Calculated properties

Compound & System & Method & Remark & Mg 2p3/2 binding energy shift relative to the substrate peak [eV] \\
\hline
clean MgO(100) slab & surface Mg atom (bonded to 5 O; 2.2 Å below the adsorbate-free surface's top heavy atom) beside the adsorbed product of the step SiMe3(NMe2) → SiMe3* + NMe2*, adsorbate coverage of 0.71 per nm² & PBEsol ΔSCF on r²SCAN+rVV10 geometries & its lab check passed, but had no case like this; the product may have lower forms & 0.42 \\